Ca2SiGeO6 (space group Fm-3m) (1 + 1 superlattice) was studied in MACE-MPA-0 (machine-learned potential), where its E$_f$ equals -2.63 eV per atom. Within PET-OMAD-S (machine-learned potential), Sr$_2$Li$_2$BiSbTe$_6$ (space group P$\bar{1}$, No. 2) (2/2 superlattice) is found to have an E$_f$ of -0.85 eV per atom.